DFT results

Calculations on neutral antisite Ta on the Mo sublattice in Ta2MoSi2C5 [P3m1, #156] (supercell of 40 atoms) with HSE06 yield a density of states within about 0.4 eV of the Fermi level of 0.313 states/eV per atom. Calculations on the neutral H interstitial in U3Ru2NiAl3 [P31m, #157] (supercell of 27 atoms) with LDA yield a density of states within about 0.4 eV of the Fermi level of 1.789 states/eV per atom, a spin polarisation near the Fermi level of 39.43 %, a net spin moment of the cell of 12.13 μB and a largest spin moment on one atom of 1.173 μB. Calculations on a neutral N vacancy (site 1 of 7) in Ga3Al5N7As [Cm] (32-atom cell) with HISS+SOC yield a density of states within about 0.4 eV of the Fermi level of 0.069 states/eV per atom. With HSE06, we obtain for Mn at the Ta position (6-fold site) in Zr2Ta4C5Si [Pm, #6] (1 out of 8) a density of states within about 0.4 eV of the Fermi level of 0.242 states/eV per atom, a spin polarisation near the Fermi level of -0.60 %, a net spin moment of the cell of 4.013 μB and a largest spin moment on one atom of 4.079 μB. Calculations on Cr at the Ni position in VNi3Se4 [P-43m, #215] (1 out of 12) with r²SCAN yield a density of states within about 0.4 eV of the Fermi level of 0.712 states/eV per atom, a spin polarisation near the Fermi level of -7.05 %, a net spin moment of the cell of 9.831 μB and a largest spin moment on one atom of 2.798 μB. Calculations on Hf8Ni6CuAu [Cm, #8] with OFR2 yield a density of states within about 0.4 eV of the Fermi level of 0.713 states/eV per atom. Calculations on the neutral C interstitial in Zr4N3 [I4/mmm, #139] (supercell of 35 atoms) with HSE06 yield a density of states within about 0.4 eV of the Fermi level of 0.321 states/eV per atom. With r2SCAN+D3(BJ), we obtain for a neutral Rb vacancy defect in Rb2NaNbOF5 [I4mm, #107] (supercell of 30 atoms) (remark: doubtful: the average over energy may be far from the value at the Fermi level itself, and can even change the other way) a density of states within about 0.4 eV of the Fermi level of 0.288 states/eV per atom. With vdW-DF3-opt1, we obtain for Au2Cu [I4/mmm, #139] a density of states within about 0.4 eV of the Fermi level of 0.281 states/eV per atom. Calculations on Ca3Mg7Zn2 [R-3m, #166] with r²SCAN yield a density of states within about 0.4 eV of the Fermi level of 0.550 states/eV per atom. With MS-PBEl, we obtain for Sb substituting for S in PtRh2S4 [I41/amd] (1 in 16) a density of states within about 0.4 eV of the Fermi level of 0.484 states/eV per atom. With PBEsol, we obtain for Ag substituting for Pt in PtPd2Ni9 [P4/mmm] (1 in 4) a density of states within about 0.4 eV of the Fermi level of 1.478 states/eV per atom, a spin polarisation near the Fermi level of -60.64 %, a net spin moment of the cell of 28.04 μB and a largest spin moment on one atom of 0.726 μB. With r2SCAN+SOC, we obtain for a neutral Pt-on-Hf antisite in Hf2Pt9Ga [P4/mmm] (24-atom cell) a density of states within about 0.4 eV of the Fermi level of 0.671 states/eV per atom. With r²SCAN, we obtain for a neutral In interstitial in SrLa5In6 [Immm] (24-atom cell) a density of states within about 0.4 eV of the Fermi level of 0.665 states/eV per atom. Calculations on Pd substituting for Pt in TaPt [P4/nmm] (1 in 16) with r2SCAN+rVV10 yield a density of states within about 0.4 eV of the Fermi level of 0.456 states/eV per atom. Calculations on Sr at the Ta position in 2H-tantalum diselenide [P63/mmc, #194] (1 out of 8) with optB88-vdW (remark: doubtful: the cells may differ in a second way, such as a distortion that only some of them made, so their differences needn't come from the stated change) yield a density of states within about 0.4 eV of the Fermi level of 0.624 states/eV per atom. With HSE06, we obtain for Pd at the Ru position in ruthenium dioxide [P42/mnm, #136] (1 out of 8) a density of states within about 0.4 eV of the Fermi level of 0.215 states/eV per atom. With PBEsol, we obtain for a neutral Ti vacancy defect in ZrTiAs2Te2 [Imm2, #44] (supercell of 30 atoms) a density of states within about 0.4 eV of the Fermi level of 0.381 states/eV per atom. With PBEsol, we obtain for RbIn4 [I4/mmm, #139] a density of states within about 0.4 eV of the Fermi level of 0.352 states/eV per atom. Calculations on Mo at the Si position in C54 titanium disilicide [Fddd, #70] (1 out of 24) with PBEsol yield a density of states within about 0.4 eV of the Fermi level of 0.424 states/eV per atom. With PBEsol, we obtain for FeTeSe [P2/m, #10] a density of states within about 0.4 eV of the Fermi level of 0.429 states/eV per atom. Calculations on a neutral As vacancy defect in Cu3AsTe4 [I-42m, #121] (supercell of 32 atoms) with HSE12s yield a density of states within about 0.4 eV of the Fermi level of 0.380 states/eV per atom. Calculations on a neutral native In interstitial in InCoSb [F-43m, #216] (supercell of 24 atoms) with MS0 yield a density of states within about 0.4 eV of the Fermi level of 0.433 states/eV per atom. Calculations on neutral antisite Zr on the Cu sublattice in ZrNi4Cu [F-43m, #216] (supercell of 24 atoms) with AM05 yield a density of states within about 0.4 eV of the Fermi level of 0.692 states/eV per atom.